Calculated properties

tetragonal Pt9Fe2Sc (P4/mmm) / r2SCAN meta-GGA / Vzz at the Sc nucleus 0.06 ×10²¹ V/m² / Sc quadrupolar asymmetry parameter ηQ 0.00 / magnitude of the Sc quadrupole coupling constant 0.327 MHz / highest Sc NQR frequency 0.070 MHz / Vzz at the Fe nucleus 0.44 ×10²¹ V/m² / Fe quadrupolar asymmetry parameter ηQ 0.00